r2SCAN+rVV10 gives SiC (space group P-6m2) (at a pressure of 4 GPa) a cell length a of 3.065 Å, a cell parameter along the c axis of 6.242 Å, a mass per unit volume of 2.623 g/cm³, a mean nearest-neighbour (NN) spacing of 1.769 Å, a shortest center-to-vertex distance in the Si coordination polyhedron of 1.769 Å and a distance from Si to its farthest first-shell neighbor of 1.769 Å. When SiC (α, P63mc) at ambient pressure is measured, the density is 3.214 g/cm³.